Computed values

the gas-phase reaction MoO2(NH2)2 → MoO2(NH2) + NH2 | a collision-limit estimate on PBE0-D3(BJ) (remark: not checked against measurements) | upper-limit estimate of log10(k∞ / s⁻¹) at T = 200 °C -21.7 | upper-limit estimate of log10(k∞ / s⁻¹) at T = 300 °C -14.7 | upper-limit estimate of log10(k∞ / s⁻¹) at T = 400 °C -9.8
gas-phase reaction [InMe2(SMe)]2 → 2 InMe2(SMe) | a collision-limit estimate on ωB97M-V//PBE0-D3(BJ) (remark: not checked against measurements) | upper-limit estimate of log10(k∞ / s⁻¹) at T = 200 °C 2.9 | upper-limit estimate of log10(k∞ / s⁻¹) at T = 300 °C 5.9 | upper-limit estimate of log10(k∞ / s⁻¹) at T = 400 °C 7.9
the gas-phase reaction Ge(CF3)4 → Ge(CF3)3 + CF3 | a collision-limit estimate on ωB97M-V//PBE0-D3(BJ) (remark: not checked against measurements) | upper-limit estimate of log10(k∞ / s⁻¹) at T = 200 °C -13.3 | upper-limit estimate of log10(k∞ / s⁻¹) at T = 300 °C -7.4 | upper-limit estimate of log10(k∞ / s⁻¹) at T = 400 °C -3.3
gas-phase reaction Fe(tfac)3 → Fe(tfac)2 + tfac, tfac: trifluoroacetylacetonato | a collision-limit estimate on ωB97M(2)//PBE0-D3(BJ) (remark: not checked against measurements; a ground state's spin is unsure) | upper-limit estimate of log10(k∞ / s⁻¹) at T = 200 °C -3.1 | upper-limit estimate of log10(k∞ / s⁻¹) at T = 300 °C 1.1 | upper-limit estimate of log10(k∞ / s⁻¹) at T = 400 °C 4.0
gas-phase reaction LaCp3(NMe3) → LaCp3 + NMe3 | a collision-limit estimate on ωB97M(2)//PBE0-D3(BJ) (remark: not checked against measurements) | upper-limit estimate of log10(k∞ / s⁻¹) at T = 200 °C 9.9 | upper-limit estimate of log10(k∞ / s⁻¹) at T = 300 °C 11.4 | upper-limit estimate of log10(k∞ / s⁻¹) at T = 400 °C 12.4
gas-phase reaction GaMe2(SiCl3) → GaMe2 + SiCl3 | a collision-limit estimate on r2SCAN-D4//PBE0-D3(BJ) (remark: not checked against measurements) | upper-limit estimate of log10(k∞ / s⁻¹) at T = 200 °C -12.8 | upper-limit estimate of log10(k∞ / s⁻¹) at T = 300 °C -7.4 | upper-limit estimate of log10(k∞ / s⁻¹) at T = 400 °C -3.5
gas-phase reaction Ga(thd)3 → Ga(thd)2 + thd, thd: 2,2,6,6-tetramethyl-3,5-heptanedionato | a collision-limit estimate on r2SCAN-D4//PBE0-D3(BJ) (remark: not checked against measurements) | upper-limit estimate of log10(k∞ / s⁻¹) at T = 200 °C -22.6 | upper-limit estimate of log10(k∞ / s⁻¹) at T = 300 °C -14.7 | upper-limit estimate of log10(k∞ / s⁻¹) at T = 400 °C -9.1
the gas-phase reaction IrCp(CO)(PEt3) → IrCp(PEt3) + CO | a collision-limit estimate on PBE0-D3(BJ) (remark: not checked against measurements; a species has a lower, rearranged form) | upper-limit estimate of log10(k∞ / s⁻¹) at T = 200 °C -16.0 | upper-limit estimate of log10(k∞ / s⁻¹) at T = 300 °C -9.8 | upper-limit estimate of log10(k∞ / s⁻¹) at T = 400 °C -5.5
gas-phase reaction InBr3 → InBr2 + Br | a collision-limit estimate on ωB97M-V//PBE0-D3(BJ) (remark: not checked against measurements) | upper-limit estimate of log10(k∞ / s⁻¹) at T = 200 °C -15.9 | upper-limit estimate of log10(k∞ / s⁻¹) at T = 300 °C -10.1 | upper-limit estimate of log10(k∞ / s⁻¹) at T = 400 °C -6.0
gas-phase reaction [Zr(OiPr)4]2 → 2 Zr(OiPr)4 | a collision-limit estimate on PBE0-D3(BJ) (remark: not checked against measurements) | upper-limit estimate of log10(k∞ / s⁻¹) at T = 200 °C 8.4 | upper-limit estimate of log10(k∞ / s⁻¹) at T = 300 °C 11.1 | upper-limit estimate of log10(k∞ / s⁻¹) at T = 400 °C 13.0
gas-phase reaction ZrCpI3 → ZrCpI2 + I | a collision-limit estimate on CCSD(T)//PBE0-D3(BJ) (remark: not checked against measurements) | upper-limit estimate of log10(k∞ / s⁻¹) at T = 200 °C -18.2 | upper-limit estimate of log10(k∞ / s⁻¹) at T = 300 °C -12.1 | upper-limit estimate of log10(k∞ / s⁻¹) at T = 400 °C -7.9
gas-phase reaction Ti(C5Me5)(OH)3 → Ti(C5Me5)(OH)2 + OH | a collision-limit estimate on PBE0-D3(BJ) (remark: not checked against measurements) | upper-limit estimate of log10(k∞ / s⁻¹) at T = 200 °C -24.6 | upper-limit estimate of log10(k∞ / s⁻¹) at T = 300 °C -17.0 | upper-limit estimate of log10(k∞ / s⁻¹) at T = 400 °C -11.8
gas-phase reaction IrCp(CO)(OH2) → IrCp(OH2) + CO | a collision-limit estimate on CCSD(T)//PBE0-D3(BJ) (remark: not checked against measurements) | upper-limit estimate of log10(k∞ / s⁻¹) at T = 200 °C -11.0 | upper-limit estimate of log10(k∞ / s⁻¹) at T = 300 °C -5.8 | upper-limit estimate of log10(k∞ / s⁻¹) at T = 400 °C -2.1
gas-phase reaction [MoCp(CO)3]2 → 2 MoCp(CO)3 | a collision-limit estimate on ωB97M(2)//PBE0-D3(BJ) (remark: not checked against measurements) | upper-limit estimate of log10(k∞ / s⁻¹) at T = 200 °C -0.5 | upper-limit estimate of log10(k∞ / s⁻¹) at T = 300 °C 3.4 | upper-limit estimate of log10(k∞ / s⁻¹) at T = 400 °C 6.1
gas-phase reaction TaCl4(OiPr) → TaCl3(OiPr) + Cl | a collision-limit estimate on ωB97M-V//PBE0-D3(BJ) (remark: not checked against measurements) | upper-limit estimate of log10(k∞ / s⁻¹) at T = 200 °C -23.4 | upper-limit estimate of log10(k∞ / s⁻¹) at T = 300 °C -16.3 | upper-limit estimate of log10(k∞ / s⁻¹) at T = 400 °C -11.2
the gas-phase reaction As(NEt2)3 → As(NEt2)2 + NEt2 | a collision-limit estimate on ωB97M(2)//PBE0-D3(BJ) (remark: not checked against measurements) | upper-limit estimate of log10(k∞ / s⁻¹) at T = 200 °C -5.0 | upper-limit estimate of log10(k∞ / s⁻¹) at T = 300 °C -0.5 | upper-limit estimate of log10(k∞ / s⁻¹) at T = 400 °C 2.7
gas-phase reaction GeMe3(OEt) → GeMe2(OEt) + Me | a collision-limit estimate on PBE0-D3(BJ) (remark: not checked against measurements) | upper-limit estimate of log10(k∞ / s⁻¹) at T = 200 °C -17.1 | upper-limit estimate of log10(k∞ / s⁻¹) at T = 300 °C -10.8 | upper-limit estimate of log10(k∞ / s⁻¹) at T = 400 °C -6.4
the gas-phase reaction TeCl(SH) → TeCl + SH | a collision-limit estimate on ωB97M(2)//PBE0-D3(BJ) (remark: not checked against measurements; spin-orbit coupling is treated only roughly) | upper-limit estimate of log10(k∞ / s⁻¹) at T = 200 °C -7.9 | upper-limit estimate of log10(k∞ / s⁻¹) at T = 300 °C -3.7 | upper-limit estimate of log10(k∞ / s⁻¹) at T = 400 °C -0.7
gas-phase reaction GeCl3(NH2) → GeCl3 + NH2 | a collision-limit estimate on ωB97M-V//PBE0-D3(BJ) (remark: not checked against measurements) | upper-limit estimate of log10(k∞ / s⁻¹) at T = 200 °C -20.1 | upper-limit estimate of log10(k∞ / s⁻¹) at T = 300 °C -13.5 | upper-limit estimate of log10(k∞ / s⁻¹) at T = 400 °C -8.8
the gas-phase reaction Co(CO)2(NO)(py) → Co(CO)2(NO) + pyridine, py: pyridine | a collision-limit estimate on ωB97M(2)//PBE0-D3(BJ) (remark: not checked against measurements) | upper-limit estimate of log10(k∞ / s⁻¹) at T = 200 °C 2.9 | upper-limit estimate of log10(k∞ / s⁻¹) at T = 300 °C 5.7 | upper-limit estimate of log10(k∞ / s⁻¹) at T = 400 °C 7.7
gas-phase reaction GaMe3 → GaMe2 + Me | a collision-limit estimate on ωB97M(2)//PBE0-D3(BJ) (remark: not checked against measurements) | upper-limit estimate of log10(k∞ / s⁻¹) at T = 200 °C -17.3 | upper-limit estimate of log10(k∞ / s⁻¹) at T = 300 °C -11.1 | upper-limit estimate of log10(k∞ / s⁻¹) at T = 400 °C -6.7
gas-phase reaction ZnCp2 → ZnCp + Cp | a collision-limit estimate on ωB97M-V//PBE0-D3(BJ) (remark: not checked against measurements) | upper-limit estimate of log10(k∞ / s⁻¹) at T = 200 °C -8.6 | upper-limit estimate of log10(k∞ / s⁻¹) at T = 300 °C -3.8 | upper-limit estimate of log10(k∞ / s⁻¹) at T = 400 °C -0.5
gas-phase reaction Bi(tBu)Cl2 → BiCl2 + tBu | a collision-limit estimate on r2SCAN-D4//PBE0-D3(BJ) (remark: not checked against measurements) | upper-limit estimate of log10(k∞ / s⁻¹) at T = 200 °C 2.0 | upper-limit estimate of log10(k∞ / s⁻¹) at T = 300 °C 5.1 | upper-limit estimate of log10(k∞ / s⁻¹) at T = 400 °C 7.3
the gas-phase reaction Si(NHEt)(OMe)3 → Si(OMe)3 + NHEt | a collision-limit estimate on CCSD(T)//PBE0-D3(BJ) (remark: not checked against measurements) | upper-limit estimate of log10(k∞ / s⁻¹) at T = 200 °C -30.7 | upper-limit estimate of log10(k∞ / s⁻¹) at T = 300 °C -21.9 | upper-limit estimate of log10(k∞ / s⁻¹) at T = 400 °C -15.7
gas-phase reaction Si(NEtMe)(OMe)3 → Si(OMe)3 + NEtMe | a collision-limit estimate on CCSD(T)//PBE0-D3(BJ) (remark: not checked against measurements) | upper-limit estimate of log10(k∞ / s⁻¹) at T = 200 °C -27.2 | upper-limit estimate of log10(k∞ / s⁻¹) at T = 300 °C -18.9 | upper-limit estimate of log10(k∞ / s⁻¹) at T = 400 °C -13.1
gas-phase reaction BMe(NH2)2 → B(NH2)2 + Me | a collision-limit estimate on r2SCAN-D4//PBE0-D3(BJ) (remark: not checked against measurements) | upper-limit estimate of log10(k∞ / s⁻¹) at T = 200 °C -26.0 | upper-limit estimate of log10(k∞ / s⁻¹) at T = 300 °C -18.2 | upper-limit estimate of log10(k∞ / s⁻¹) at T = 400 °C -12.8
the gas-phase reaction RuCpCl(CO)2 → RuCp(CO)2 + Cl | a collision-limit estimate on PBE0-D3(BJ) (remark: not checked against measurements) | upper-limit estimate of log10(k∞ / s⁻¹) at T = 200 °C -18.2 | upper-limit estimate of log10(k∞ / s⁻¹) at T = 300 °C -12.1 | upper-limit estimate of log10(k∞ / s⁻¹) at T = 400 °C -7.7
the gas-phase reaction AlMe3(NH2Me) → AlMe3 + MeNH2 | a collision-limit estimate on CCSD(T)//PBE0-D3(BJ) (remark: not checked against measurements) | upper-limit estimate of log10(k∞ / s⁻¹) at T = 200 °C 5.9 | upper-limit estimate of log10(k∞ / s⁻¹) at T = 300 °C 8.0 | upper-limit estimate of log10(k∞ / s⁻¹) at T = 400 °C 9.4
gas-phase reaction LaCl2(OEt) → LaCl2 + OEt | a collision-limit estimate on PBE0-D3(BJ) (remark: not checked against measurements) | upper-limit estimate of log10(k∞ / s⁻¹) at T = 200 °C -33.0 | upper-limit estimate of log10(k∞ / s⁻¹) at T = 300 °C -23.9 | upper-limit estimate of log10(k∞ / s⁻¹) at T = 400 °C -17.5
gas-phase reaction Ba(OAc)2 → Ba(OAc) + OAc | a collision-limit estimate on ωB97M-V//PBE0-D3(BJ) (remark: not checked against measurements) | upper-limit estimate of log10(k∞ / s⁻¹) at T = 200 °C -40.7 | upper-limit estimate of log10(k∞ / s⁻¹) at T = 300 °C -30.3 | upper-limit estimate of log10(k∞ / s⁻¹) at T = 400 °C -23.1
gas-phase reaction TaCl3(NMe2)2 → TaCl3(NMe2) + NMe2 | a collision-limit estimate on ωB97M-V//PBE0-D3(BJ) (remark: not checked against measurements) | upper-limit estimate of log10(k∞ / s⁻¹) at T = 200 °C -11.7 | upper-limit estimate of log10(k∞ / s⁻¹) at T = 300 °C -6.2 | upper-limit estimate of log10(k∞ / s⁻¹) at T = 400 °C -2.3
gas-phase reaction CrI2 → CrI + I | a collision-limit estimate on r2SCAN-D4//PBE0-D3(BJ) (remark: not checked against measurements) | upper-limit estimate of log10(k∞ / s⁻¹) at T = 200 °C -11.1 | upper-limit estimate of log10(k∞ / s⁻¹) at T = 300 °C -6.5 | upper-limit estimate of log10(k∞ / s⁻¹) at T = 400 °C -3.2